Within DFT (PBEsol), orthorhombic HAlO₂ [Pmn2₁] is found to have a maximum first-shell Al–neighbour separation r_max of 1.994 angstrom.